Computed values

We ran r2SCAN on Cl₉Cs₃Pb₂Sr [P-3m1] (remark: doubtful: the cell and its end members may not have kept one structure) and found that its enthalpy of mixing ΔH_mix from the Pm-3m end members CsPbCl₃ and CsSrCl₃ is 4.750 meV/atom.

We ran PET-OMAD-S (machine-learned potential) on Cl₉Cs₃PbSr₂ [P-3m1] (remark: doubtful: the cell and its end members may not have kept one structure) and found that its enthalpy of mixing ΔH_mix from the Pm-3m end members CsPbCl₃ and CsSrCl₃ is 6.334 meV/atom.